Compound & System & Theory & net number of unpaired electrons at 0.8 Å & net number of unpaired electrons at 0.9 Å & net number of unpaired electrons at 1 Å & net number of unpaired electrons at 1.1 Å & net number of unpaired electrons at 1.2 Å & net number of unpaired electrons at 1.3 Å \\
\hline
single gas-phase pair of neutral Zr and La atoms & lowest electronic state found, spin-unrestricted & scalar-relativistic r2SCAN & 1 & 1 & 1 & 1 & 3 & 3 \\